Simulation summary

1. KRhHfS3 (P21/m, No. 11): r2SCAN hafnium electric field gradient (V_zz) -5.65 ×10²¹ V/m², EFG asymmetry (Hf) 0.84, size of the Hf NMR quadrupolar coupling C_Q 460 MHz, Hf NQR frequency ν_NQR (highest line) 91.1 MHz